Simulation summary

Within r2SCAN meta-GGA, BaPdO₃ in P6₃/mmc is found to have a D_calc of 6.89 g/cm^3, a signed distance to the hull of all other phases (positive above) of 84 meV/atom and an atomization energy per atom of 4.51 eV per atom.
As measured, Cu2MgSiS4 (orthorhombic, Pmn21) has a density of 3.392 g/cm³ (from X-ray cell). Within r2SCAN+rVV10, Cu₂MgSiS₄ in I4̄2m is found to have a D_calc of 3.47 g/cm^3, a signed distance to the hull of all other phases (positive above) of 9 meV/atom and an atomization energy per atom of 4.25 eV per atom.
Experimentally, PbI2 (CdI2 type, P-3m1) has a density of 6.211 g/cm³ (X-ray density). Experimentally, PbI2 (P-3m1) has a cohesive energy of 139.7 kcal/mol. Within r2SCAN+rVV10, PbI₂ in I4₁/amd is found to have a D_calc of 5.88 g/cm^3, a signed distance to the hull of all other phases (positive above) of 57 meV/atom and an atomization energy per atom of 2.68 eV per atom.
Within r2SCAN meta-GGA, ordered Ge₀.₇₅Si₂.₂₅N₄ in P6̄ is found to have a D_calc of 3.80 g/cm^3, a signed distance to the hull of all other phases (positive above) of 7 meV/atom and an atomization energy per atom of 5.65 eV per atom.